formula; space group; system; theory; result
monoclinic Na2KPOS3; Cm; +4.5% biaxial (001) strain at constant perpendicular cell length; HSE06 hybrid DFT; computed minimum direct band gap 4.398 eV
cubic ZnCuNiSc; F-43m; -; r2SCAN meta-GGA; E_f -0.3 eV per atom